{"formula": "NbWS4", "sg": "C2/m", "case": "sheet, 2 layers", "xc": "PBE+D3(BJ)", "mean distance to the nearest neighbour [Å]": 2.419, "height between the outermost atoms [Å]": 9.148, "mean spacing of the layers [Å]": 5.992}
{"formula": "CoNiGeSi(110) surface", "sg": "P4mm", "case": "4.4 Å film", "xc": "LDA", "mean distance to the nearest neighbour [Å]": 2.285, "distance between the film's outermost nuclei [Å]": 2.356, "shortest distance between two atoms [Å]": 2.208}